Q: What does HSE give for a Ca-on-Zr substitution complexed with a N-on-O substitution in monoclinic zirconium oxide (P2_1/c) (charge +2, spin 1/2, on the O site with 3 Zr at a mean 2.09 Å, about C1 symmetry, nucleus: Ca with 6 O at 2.17 to 2.37 Å and 1 N at 2.94 Å, part of the defect, 2.94 Å from the atom with the most spin) (remark: the isotropic part lacks core polarization)?
A: The smallest principal ⁴³Ca hyperfine interaction constant by absolute value is 0.15 MHz, the intermediate-magnitude principal value of the ⁴³Ca hyperfine tensor is 0.65 MHz and the largest-magnitude principal value of the ⁴³Ca hyperfine tensor is 0.67 MHz.

Q: What does HSE give for Ca on Ga's site next to N on O's site in β-Ga2O3 (C2/m) (charge +3, spin 1/2, on the O site with 3 Ga at a mean 1.91 Å and the Ga site with 6 O at a mean 2.00 Å, about C1 symmetry, nucleus: Ca with 5 O at 2.13 to 2.33 Å, part of the defect, 3.39 Å from the atom with the most spin) (remark: the isotropic part lacks core polarization)?
A: The smallest principal ⁴³Ca hyperfine interaction constant by absolute value is -0.02 MHz, the intermediate-magnitude principal value of the ⁴³Ca hyperfine tensor is -0.03 MHz and the largest-magnitude principal value of the ⁴³Ca hyperfine tensor is -0.69 MHz.

Q: What does HSE give for a Ca-on-Hf substitution complexed with interstitial Cu in monoclinic hafnium dioxide (P2_1/c) (charge +2, spin 1/2, about C1 symmetry, nucleus: Ca with 7 O at 2.18 to 2.39 Å and 1 Cu at 2.56 Å, part of the defect, 2.37 Å from the atom with the most spin) (remark: the isotropic part lacks core polarization)?
A: The smallest principal ⁴³Ca hyperfine interaction constant by absolute value is -1.25 MHz, the intermediate-magnitude principal value of the ⁴³Ca hyperfine tensor is -1.28 MHz and the largest-magnitude principal value of the ⁴³Ca hyperfine tensor is -5.49 MHz.

Q: What does HSE give for Ca on Al's site next to Ge on Al's site in wurtzite AlN (P63mc) (charge +1, spin 1/2, about C1 symmetry, nucleus: Ca with 5 N at 2.17 to 2.90 Å, part of the defect, 2.21 Å from the atom with the most spin) (remark: the isotropic part lacks core polarization)?
A: The smallest principal ⁴³Ca hyperfine interaction constant by absolute value is -11.2 MHz, the intermediate-magnitude principal value of the ⁴³Ca hyperfine tensor is -11.2 MHz and the largest-magnitude principal value of the ⁴³Ca hyperfine tensor is -36.1 MHz.